* ZnAlB4 (P6/mmm): DFT (PBEsol) min. optical phonon freq. at Γ (imag. as negative) 37.47 1/cm